DFT results

Within DFT (r2SCAN), the (101) surface of Cu$_2$ErSi$_2$ in I4/mmm, no. 139 (terminated by a half-occupied layer of Er over Cu) is found to have a surface energy of 1.73 J/m².